zero-bias MIM junction of FE Hf$_{0.5}$Zr$_{0.5}$O$_2$(001) (Pca2_1) with Mo(110) on both sides, 8 cation planes thick, ordered alloy, bcc Mo strained to fit the film, abrupt single-domain model, polarization counted from cubic fluorite, with 1/2 O removed and 1/2 N added for each outermost cation at its top interface, polarized toward the top interface, at the interface that the polarization points toward | r²SCAN+rVV10 (remark: not checked against measurements) | N(film)–Mo(electrode) contacts per unit interface area 11.4 per nm² | smallest interatomic separation between film-side N and electrode-side Mo 2.10 Å | mean contact distance between the film's nitrogen and the electrode's molybdenum atoms 2.17 Å | O(film)–Mo(electrode) contacts per unit interface area 5.0 per nm² | smallest interatomic separation between film-side O and electrode-side Mo 2.16 Å | mean contact distance between the film's oxygen and the electrode's molybdenum atoms 2.19 Å
clean Rh(111), C atom (bonded to H and 2 C, and to Rh of the surface; one of 2 alike) of intact adsorbed MgCp2, surface concentration Γ = 1.01 nm⁻² | r²SCAN+rVV10 (remark: partly dissociated, with a bond stretched by over 18%; at best metastable, as a reacted form is lower) | internuclear distance of the carbon-hydrogen bond 1.09 Å | lower end of the C–C bond-length range 1.44 Å | d$_{max}$(C–C) 1.46 Å | r(C_ads–Rh_surf) 2.19 Å | height relative to the topmost heavy atom of the surface before adsorption 2.3 Å
S/Cu(110) with 8.4 S atoms nm⁻² adsorbed on the originally clean surface, lateral cell area of 0.72 nm² | r²SCAN+rVV10 (remark: a rebuilt layer, which a real surface needn't reach) | Q$_{Bader}$ (mean) of added S bound to 4 Cu -0.68 e | average S–Cu bond length of added S bonded to 4 Cu 2.263 Å
α-quartz germanium oxide, vacant Ge site (VGe), charge -2, atom: Ge with 5 O at 1.80 to 1.91 Å and 1 Ge at 2.70 Å, 1.9 Å from the defect | HSE06 ΔSCF on r²SCAN geometries (remark: such values missed their lab check) | Ge 2p BE shift vs. pristine crystal -1.66 eV
the Σ3 (110) twist grain boundary in rock-salt HfN | RPBE (remark: not checked against measurements) | work of separation per unit area 2.64 J/m2
non-crystalline Ga$_2$O$_3$, O atom (bonded to 3 Ga; 3.01 Å from the defect) at interstitial H (charge +1; as a hydroxyl; nearest metals Ga at 2.4 Å, Ga at 2.6 Å, Ga at 2.6 Å, Ga at 3.1 Å and Ga at 3.4 Å) | HSE06 on r²SCAN geometries (remark: such values missed their lab check; a learned potential made the glass; includes a lasting rearrangement of the glass) | ¹⁷O NMR quadrupolar coupling parameter C_Q 5.30 MHz
lone palladium atom on a free-standing one-layer 1H-TaS$_2$ membrane with one vacant S column (two S atoms missing) | r²SCAN+rVV10 on rev-vdW-DF2 geometries (remark: not checked against measurements; leaving the opening costs more; noisy, as this method makes the sheet falsely magnetic) | activation energy for penetration of the sheet from the site where it lands 1.27 eV
La- and Nb-codoped o-Hf$_{0.5}$Zr$_{0.5}$O$_2$ (Pca2₁), La at 12.5% and Nb at 12.5% of the cation sublattice, cell relaxed to zero stress, single Hf$_{12}$Zr$_{12}$La$_4$Nb$_4$O$_{64}$ SQS, all units switched together via the tetragonal structure | DFT (LDA) (remark: the same calculation in r2SCAN+rVV10 missed its lab check; real films switch at far lower fields) | intrinsic coercive field from max. dE/dP along the path, forward switching 6.5 MV/cm | homogeneous-switching coercive field from the path's steepest slope, backward 6.5 MV/cm
polar orthorhombic (space group No. 29, Pca2_1) ZrO$_2$ containing Mo on 12.5% of cation sites and compensating cation-site vacancies on 6.25% of cation sites, zero stress, one Zr$_{26}$Mo$_4$O$_{64}$ special quasirandom structure (SQS) | DFT (LDA) (remark: not checked against measurements) | tr(ε$_∞$)/3 5.73
monoclinic HfO2 (P21/c), Te on O's site, in its lowest form at each charge | hybrid DFT (HSE06) (remark: the supercell may bias an open shell's anisotropy; not checked against measurements) | change in defect formation energy at -1.5% volumetric strain under hydrostatic deformation, charge state -1, Fermi level at the VBM 300 meV | change in defect formation energy at +1.5% volumetric strain under hydrostatic deformation, charge state -1, Fermi level at the VBM -309 meV | ΔE$_{form}$ (-2% biaxial strain, (001) plane, q = -1, E$_F$ at VBM) 1051 meV | ΔE$_{form}$ (+2% biaxial strain, (001) plane, q = -1, E$_F$ at VBM) -974 meV | strain-induced shift in formation energy for charge state q = -1 with E$_F$ at the valence band maximum, uniaxial stress along [100], ε = -1% 125 meV | strain-induced shift in formation energy for charge state q = -1 with E$_F$ at the valence band maximum, uniaxial stress along [100], ε = +1% -141 meV
clean W(110), WCl5 adsorbed on a full inhibitor layer of acetic acid (bound by AcOH → C2H3O2* + ½ H2; 7.4 per nm²), lateral cell area: 1.48 nm² | r²SCAN+rVV10 (remark: the adsorbed precursor is ionized, so this holds only at about one per cell) | d(Cl_mol···H_inh), shortest 2.68 Å | vertical position of the precursor's W atom relative to the topmost non-hydrogen atom of the unperturbed layer, positive above 3.5 Å | net charge of the adsorbed molecule by Bader charge analysis -0.65 e
an adatom of Fe on free-standing monolayer phosphorene | dielectric-dependent range-separated hybrid r²SCAN | lowest-energy charge state for a mid-gap Fermi level 0.00 e | highest accessible stable charge state q 1 e | minimum stable charge state -1 e
β-Si3N4(0001) with 6.0 NH2 and 6.0 NH per nm², etch step (*N)2(*NH)Si(SH) + HF(g) + H2O(g) → (*N)2(*NH)SiF + H2O(g) + H2S(g) (HF replacing SH, with H2O as the proton's relay), 1.50 nm² cell | r²SCAN+rVV10 (remark: not checked against measurements; a lower adsorbed state, with the proton already passed, may exist) | total adsorption energy of the two co-adsorbed reactants (negative for exothermic adsorption) -1.17 eV
AlN(10-10), with one NH2 on each top Al and one H on each top N, reaction N-H* + SiH2Cl2 → N-SiH2Cl* + HCl (first ligand exchange), 0.93 nm² cell | HSE06-D3(BJ)//r²SCAN+rVV10 (remark: r2SCAN+rVV10 missed its lab check on barriers; a barrierless path may exist; a higher saddle may lie on the way; the saddle may be that of another motion) | E$_a$ (relative to the adsorbed state) 1.44 eV | apparent barrier referenced to separated reactants 0.15 eV | reverse barrier relative to an intermediate state 1.62 eV | overall reaction barrier, maximum energy rise from any state to a subsequent state, including product desorption 1.44 eV
aqueous cleavage of the Ge-O bond of GeH2(GeH3)-OH (a cluster model of germanium) by HF2⁻, extra explicit waters: 3, etchant: 1 M, mechanism: associative | ωB97M-V/SMD//B3LYP-D4 (remark: this method missed its lab check) | Gibbs energy change ΔG for forming the prereaction complex from the separated reactants at 25 °C 18.8 kJ/mol | Gibbs free energy of the intermediate (adduct) relative to the separated reactants at 25 °C 25.1 kJ/mol | product-complex free energy at 25 °C, referenced to the free reactants 4.6 kJ/mol
InAs (indium(III) arsenide), C replacing As (CAs), -1 charge state, 1 × 10²⁰ defects per cm³, at 300 K within the relaxation time approximation, excluding scattering by free carriers | r²SCAN + T-matrix and Boltzmann transport (remark: this method missed its lab check on dopants that give free carriers; the defect's scattering is probably a little low; the host's gap nearly or wholly closes in this functional) | 50% accumulation frequency of the lattice thermal conductivity 0.98 THz | MFP at the 50% point of the phonon thermal conductivity accumulation function 390 nm